Simulation summary

## GeN4Si2 (No. 9), neutral nitrogen-site vacancy (V_N) (site 3 of 4), 28-atom supercell
PBE results
calculated largest spacing between adjacent energy levels near the Fermi level: 1.049 eV
calculated HOMO-LUMO gap: 0.145 eV

## C49 HfSi2 (Cmcm)
MACE-MPA-0 (machine-learned potential) results
formation energy: -0.6 eV per atom